Computed values

LDA gives silicon on the indium site (Si$_{\mathrm{In}}$) (site 1 of 3) in In$_{5}$Sn$_{3}$ (P4/mmm) (sublattice concentration 1/20) a density of states N(E) averaged over approximately E$_{F}$ ± 0.4 eV of 0.476 states/eV per atom.

GGA-PBEsol gives a neutral iridium-site vacancy (V$_{\mathrm{Ir}}$) (12-fold site) in Y$_{2}$Ir$_{5}$P$_{2}$ (P4/mmm) (calculated in a cell of 36 atoms) a density of states N(E) averaged over approximately E$_{F}$ ± 0.4 eV of 0.398 states/eV per atom.

r²SCAN+SOC gives Au3Cu4 (Fmmm) a density of states N(E) averaged over approximately E$_{F}$ ± 0.4 eV of 0.279 states/eV per atom.

r²SCAN predicts that SrAg$_{2}$Zn (R3m) has a density of states N(E) averaged over approximately E$_{F}$ ± 0.4 eV of 0.410 states/eV per atom.